Simulation summary

When BeMg3S3Se (R3m) is calculated with PET-OMAD-S (machine-learned potential) (remark: without LO-TO splitting), the highest phonon wavenumber at q = 0 (without LO–TO splitting) is 587 cm-1.
When Ti2Nb3ZrN6 (P3m1) is calculated with SevenNet-l3i5 (machine-learned potential) (remark: without LO-TO splitting), the highest phonon wavenumber at q = 0 (without LO–TO splitting) is 587 cm-1.
When SnGe7Pb4 (Cm) is calculated with PET-MAD-S 1.6 (machine-learned potential) (remark: without LO-TO splitting), the highest phonon wavenumber at q = 0 (without LO–TO splitting) is 233 cm-1.
We ran GGA-PBE on a 2D form of TiTe2 (remark: without LO-TO splitting) and found that its highest phonon wavenumber at q = 0 (without LO–TO splitting) is 261 cm-1.